First-principles data

Task: estimate the vdW-DF result for orthorhombic W<sub>2</sub>CoPtP<sub>2</sub> [Pmn2<sub>1</sub>, No. 31] (-1.5% biaxial strain parallel to (001)).
Answer: DOS within ~0.4 eV of E<sub>F</sub> 0.631 states/eV per atom